Simulation summary

We ran HSE12s on NbTaW2 (space group Pm) and found that its calculated band-gap energy is 0.00 eV. When GaO2SSb (space group P4mm) is calculated with vdW-DF2, the lowest ω_opt(Γ) (< 0 if imaginary) is 45.79 1/cm.